Simulation summary

Q: What does r2SCAN give for the (100) surface of Cr3GaN (P-4m2, no. 115) (remark: on the Cr2N side of (100), next to Cr)?
A: The kinetic barrier to dissociative adsorption of H2 gas with the r2SCAN meta-GGA is 0.424 eV, the final-state energy for H2 dissociation onto adjacent sites (r2SCAN) is -0.39 eV and the ETS(H2 dissociation, r²SCAN) is 0.42 eV.

Q: What does r2SCAN give for a neutral Ga vacancy in fluorite-type AuGa2?
A: The vacancy-induced change in total magnetic moment is 0.00 μ_B.

Task: estimate the HSE06 result for Bi3RuO7 (C2221).
Answer: calculated direct band gap 1.04 eV

Q: What does r2SCANh give for HfGeTe3 (Pnma, no. 62)?
A: The formation energy from the elements is -0.63 eV/atom.